At the rev-vdW-DF2 level, Al(hfac)(CH3)2 adsorbed on Al/Cu-terminated θ-CuAl2(101) (hfac: hexafluoroacetylacetonate) (remark: some starts fell apart, so it may be short-lived) shows a minimum adsorbate–surface O–Al distance of 1.86 angstrom, a minimum adsorbate–surface C–Cu distance of 2.10 angstrom, a maximum Al–C bond distance in the adsorbate of 1.97 angstrom, a maximum Al–O bond distance in the adsorbate of 1.95 angstrom, a maximum O–C bond distance in the adsorbate of 1.47 angstrom and a longest intra-adsorbate C-C bond length of 1.52 angstrom.
At the r2SCAN+rVV10 level, hexafluoroacetylacetone (enol) adsorbed on amorphous Al2O3 with 7.2 F per nm² (coverage 0.90 per nm², intact) (remark: one small patch, and a learned potential made the glass; the surface is metastable, as it has a lower form) shows a shortest O-Al bond length between adsorbate and surface of 1.86 angstrom, a closest H···O hydrogen-bonding contact from adsorbate O-H to the acceptor O of 1.66 angstrom, a largest change in C-C bond length on adsorption of -0.041 angstrom, a largest change in C-O bond length on adsorption of 0.030 angstrom and a largest change in C-F bond length on adsorption of 0.015 angstrom.
At the rev-vdW-DF2 level, additional O atom adsorbed on the Al-terminated (100) surface of RuAl carrying 13.0 preadsorbed O per nm² (1.07 nm² cell) (remark: the surface itself rearranges; the layer rearranges into a lower form than its reference; may include a further rebuilding of the surface) shows a minimum adsorbate–surface O–Al distance of 1.77 angstrom and a minimum adsorbate–surface O–Ru distance of 2.31 angstrom.